We ran r2SCAN+U on Li₅Cr₉Mo₂O₁₉ (P1, triclinic) and found that its computed least direct gap is 1.93 eV.

When CsScF4 (P4/mmm) is calculated with hybrid DFT (HSE06), the computed least direct gap is 8.42 eV.